Calculated properties

1. Li$_3$Ga$_2$H$_8$(BH$_4$) in #1: derived from the RPA on formation and cohesion (on PBEsol's orbitals) RPA formation energy per H atom -0.27 eV